Formula; Space group; System; Theory; Surface formation energy [J m-2]
B2 RhAl; -; (110) surface plane; PBEsol; 2.04
Bi2Mg6Al3SbTe6; P31m; (10-10) surface; r2SCAN+rVV10; 0.51